Computed values

| Formula | Symmetry | Case | Functional | Remark | Result |
|---|---|---|---|---|---|
| gas-phase dissociative electron attachment e⁻ + IrMeCl → IrMe⁻ + Cl | - | - | r²SCAN-D4//ωB97X-D3(BJ) | not checked against measurements; a ground state's spin is unsure | Eth (thermochemical, 0 K) 2.36 eV |
| the aqueous equilibrium [TaO(C2H4NO2)(OH)2(H2O)] ⇌ [TaO(C2H4NO2)(OH)3]⁻ + H⁺ | - | ligand, in any protonation state: glycinate | PBE0-D3(BJ)/SMD//B3LYP-D4 with 12 explicit outer waters | the same calculation in ωB97M-V/SMD missed its lab check; the method's mean absolute error on like measurements is 2.2 log units | acid dissociation constant (pKa) at 25 °C 5.7 |
| Si–Si bond scission in Si(SiH3)2(OH)-SiH3 (Si cluster model) by aqueous F⁻ in the presence of NH4⁺ | - | reactants plus 3 explicit H2O, preformed etchant complex conc. 1 M, associative mechanism | ωB97M-V/SMD//B3LYP-D4 | this method missed its lab check; the change with temperature is unreliable | Gibbs free energy of activation ΔG‡ at 80 °C for the greatest climb from the reactants or any previously reached minimum 73.5 kJ/mol; base-10 logarithm of the per-bond Eyring rate in s⁻¹ at 80 °C and a pre-associated etchant concentration of 1 mol L⁻¹ 2.0 |
| InMe3 adsorbed on diamond(100)-(2×1), with one H on each dimer atom | - | coverage 0.99 per nm², intact | RPBE-D3//r²SCAN+rVV10 | not checked against measurements | ΔE_ads (negative means binding) -0.49 eV |
| wurtzite ZnO with Cd on 25% of the cation sites | - | (0001) film at -1% biaxial strain, one quasi-random Zn36Cd12O48 cell, single domain | r2SCAN | not checked against measurements | piezoelectric coefficient e33 1.25 C/m²; piezoelectric coefficient e31 -0.72 C/m²; piezoelectric coefficient e15 -0.56 C/m²; thin-film piezoelectric stress constant e31,f (clamped) -1.41 C/m² |
| elementary step CH2C(CH)N* + O* → CHC(CH)N* + OH* on Mo(111) | - | - | optB88-vdW//rev-vdW-DF2 | the same calculation in rev-vdW-DF2 missed its lab check | Ea relative to separately adsorbed reactants 1.59 eV |
| 180° domain wall of (010) orientation in ZrO2 in its polar orthorhombic Pca2_1 structure | - | tetragonal distortion pattern preserved, polar layers aligned, strain perpendicular to the polar axis of 0% along a and -1.5% along b | r²SCAN+rVV10 | not checked against measurements | domain wall formation energy (DWE) 354.7 mJ/m²; domain-wall migration barrier for a one-step shift of the whole wall, with O staying in its cation tetrahedron 26.7 mJ/m²; critical field for rigid domain-wall motion at 0 K with oxygen remaining in its cation tetrahedron 1.9 MV/cm; cross-wall polarization change (O staying in its cation tetrahedron) 113.4 μC cm⁻²; dilation across the domain wall 12 pm |
| orthorhombic YIrSi | Pnma | r²SCAN meta-GGA geometry, axes labelled c, a, b from longest to shortest | HSE06 | - | (ρ₀λ)_a, constant mean free path 61.1 ×10⁻¹⁶ Ω m²; resistivity–mean free path product for transport along b, constant-λ approximation 26.9 ×10⁻¹⁶ Ω m²; ρ₀λ product along c (constant mean free path approximation) 39.2 ×10⁻¹⁶ Ω m²; ρ×λ figure of merit (constant mean free path, from the isotropic average of the conductivity tensor) 37.9 ×10⁻¹⁶ Ω m² |
| CHNH(a) → CNH(a) + H(a) on the Si-terminated (110) face of Mo3Si | - | - | r²SCAN+rVV10//rev-vdW-DF2 | not checked against measurements | reaction energy for separately adsorbed reactants and products 0.77 eV |
| OH- and NH-terminated β-Si3N4(0001) (6.0 OH/nm², 6.0 NH/nm²) | - | reaction O-H* + Ru(PhEt)(Et-chd) → O-Ru(Et-chd)(PhEt·H)* (Ru(PhEt)(Et-chd) = (1-ethyl-1,4-cyclohexadiene)(ethylbenzene)ruthenium), simulation cell cross-section 1.50 nm² | r²SCAN+rVV10 | the slab has a lower form | interatomic distance across the newly formed H–C bond in the relaxed product 1.09 angstrom; interatomic distance across the newly formed Ru–O bond in the relaxed product 2.30 angstrom |
| gas-phase ion-pair formation e⁻ + CuCp(NCMe) → CuCp⁻ + MeCN⁺ + e⁻ | - | NCMe: acetonitrile | ωB97M-V//ωB97X-D3(BJ) | not checked against measurements; a structure keeps a stray imaginary mode | Eth (thermochemical, 0 K) 12.54 eV |
| single Sb-for-Nb substitution 0.7 Å under the terminating Si plane of NbSi2(10-12) | - | relaxed Sb position: off-site | r²SCAN+rVV10 on rescaled rev-vdW-DF2 geometries | the same calculation in rev-vdW-DF2 missed its lab check on pure metals | ΔE for host + SbH3(g) → host with Sb in place of one Nb + 3/2 H2(g) + Nb(s) 0.12 eV |
| Lu-substituted wurtzite GaN (33.3% cation-site substitution) | - | (0001)-oriented film at -1% biaxial strain, single Ga32Lu16N48 special quasirandom structure, monodomain | r²SCAN+rVV10 | not checked against measurements | piezoelectric coefficient e33 1.45 C/m²; piezoelectric coefficient e31 -0.60 C/m²; piezoelectric coefficient e15 -0.36 C/m²; thin-film piezoelectric stress constant e31,f (clamped) -1.34 C/m² |
| ZrF4 in the amorphous phase | - | reaction Zr(acac)* + 3 F* → Zr vacancy + ZrF3(acac)(g) at a top Zr atom (originally bonded to 6 F), 1.39 nm^2 surface supercell | ωB97M-V//r²SCAN+rVV10 | not checked against measurements; one site of one small amorphous model | E_des of the etch product 3.49 eV |
| product complex of the gas-phase protolysis ScCp3 + HCl → ScCp2Cl + CpH | - | total electron spin 0 | r²SCAN-D4//ωB97X-D3(BJ) | not checked against measurements | enthalpy minus the summed enthalpies of the isolated reactants, all at 298 K -136.8 kJ/mol |
| gas-phase dissociation TaCl5(SMe2) → TaCl5 + Me2S | - | - | B2GP-PLYP-D3(BJ)//ωB97X-D3(BJ) | not checked against measurements | bond dissociation energy D_0 1.09 eV |
| gas-phase ion-pair formation e⁻ + WF6(NMe3) → WF6⁻ + NMe3⁺ + e⁻ | - | - | PBE0-D3(BJ)//ωB97X-D3(BJ) | not checked against measurements | Eth (thermochemical, 0 K) 4.99 eV |
| bond scission in CH3O* yielding CH3* + O* on hexagonal MoSi2(10-11) terminated by Si atoms | - | - | rev-vdW-DF2 | not checked against measurements | reaction energy for separately adsorbed reactants and products -0.85 eV |
| non-crystalline InGaZnO4 | - | O atom (bonded to 1 In, 1 Ga and 2 Zn; 3.23 Å from the defect) at interstitial H (charge -1; as a hydroxyl; nearest metals Ga at 2.4 Å, Ga at 2.5 Å, Zn at 2.8 Å, Ga at 2.9 Å and Ga at 3.1 Å) | r2SCAN | not checked against measurements; a learned potential made the glass; metals trap two of the electrons, and in HSE06 such forms are almost never as stable as charge +1; without the cell's charged background, about 0.2 eV higher per unit of positive charge; with the core hole its sign may differ | ΔEB(O 1s, initial state) with respect to the pristine-film O average -0.27 eV; defect-induced initial-state shift in the O 1s binding energy of the same atom -0.30 eV |
| α-TiAu | - | geometry optimized at the r²SCAN level | PBEsol + Boltzmann transport with a constant mean free path | not checked against measurements | three-axis average of the transverse orbital MR at a field-mean free path product of 100 T nm 0.27 %; three-axis average of the transverse orbital MR at a field-mean free path product of 1000 T nm 16 %; orbital contribution to the longitudinal magnetoresistance at Bλ = 100 T nm, averaged over x, y and z 0.12 %; orbital contribution to the longitudinal magnetoresistance at Bλ = 1000 T nm, averaged over x, y and z 5.4 % |
| hexagonal palladium silicide (Pd2Si) | P-62m | interstitial palladium (Pd(i)) | RPBE + transition-state theory with r²SCAN vibrations | the same calculation in r2SCAN missed its lab check on diffusion in compounds; the vibrations may not be converged with the k-points; the crystal distorts easily, so it may depend on the cell; may be far off, as the crystal is nearly unstable | log10 of the basal-plane defect diffusion coefficient in cm²/s at 300 °C -4.6 |
| Ga-doped rutile TiO2 with 2 Ga replacing Ti and 1 O vacancy per 8 formula units | - | most energetically favorable configuration examined, (110) film epitaxially constrained to the MoO2 lattice, symmetry P1 | HSE06 on r²SCAN+rVV10 geometries | not checked against measurements; for one orientation of the dopants | theoretical band gap 3.90 eV |
| aqueous-phase hydrolysis of the Si-Sn linkage by water in the SiF3-SnH3 cluster representing SiGeSn | - | 3 additional explicit water molecules, pure water, associative mechanism | r²SCAN-D4/SMD//B3LYP-D4 | this method missed its lab check; the change with temperature is unreliable | log₁₀(k_TST/s⁻¹) per bond (pure H₂O, 80 °C) 5.7; log₁₀(k_TST/s⁻¹) per bond (pure H₂O, 160 °C) 5.4 |
| silanol-terminated α-quartz SiO2(0001) slab (geminal SiOH: 9.7 nm⁻²) | - | F atom (bonded to B; one of 3 alike) of intact adsorbed BF3, adsorbate coverage of 0.70 per nm² | HSE06 ΔSCF on r²SCAN+rVV10 geometries | its lab check passed, but had no case like this | F 1s binding energy (referenced to the vacuum level of the adsorbate-free surface, calibrated to one measured line) 691.88 eV |